Calculated properties

A surface Cu atom (bonded to 9 Cu, and to Ga of the adsorbate; 0.1 Å below the adsorbate-free surface's top heavy atom) beside intact adsorbed GaF3 on bare (111)-oriented copper surface (coverage 1.14 per nm²) was studied in PBEsol ΔSCF on r²SCAN+rVV10 geometries (remark: its lab check passed, but had no case like this), where its core-level Cu 2p3/2 binding energy (from the Fermi level, calibrated to one measured line) equals 932.98 eV and its core-level Cu 2p3/2 binding-energy shift (relative to the substrate's own line) equals 0.17 eV.
WCl5 on Si-terminated tetragonal WSi2(112) in the presence of preadsorbed iodine (5.6 × 10¹⁴ atoms/cm²) (1.24 nm² cell) was studied in r²SCAN+rVV10//rev-vdW-DF2 (remark: the layer has a lower arrangement that the search missed; may include a further rebuilding of the surface; a rough estimate, and no saddle; the path's top lies elsewhere), where its energy to press the molecule through the layer, relative to the gas equals 0.40 eV.
Within r²SCAN on HSE06 geometries, Os(Zr) in monoclinic ZrO2 [P21/c] (charge -3, spin 1/2, about C1 symmetry, nucleus: Zr with 7 O at 2.05 to 2.36 Å, 3.65 Å from the atom with the most spin) (remark: hardly checked against measurements for such a metal; this charge is never the stable one; the isotropic part is numerically unsure by about 3 MHz; the isotropic part lacks core polarization; in a test radical the isotropic part was over 25% off the all-electron value) is found to have an isotropic ⁹¹Zr hyperfine coupling a of -5.48 MHz.
Within PBE0-D3(BJ) on r²SCAN+rVV10 geometries, the reaction B-O + H2 → B-H + H-O of one molecule with one B-O bond in borosilicate glass (BSG) with 4 B atoms per 15 Si atoms (Si30B8O72 cell) (lowest found in a search over such bonds) (remark: the same calculation in r2SCAN+rVV10 missed its lab check on reaction energies; the glass is a bond-switching model) is found to have a reaction energy (from the free gas and the empty glass, negative if favourable) of 0.31 eV.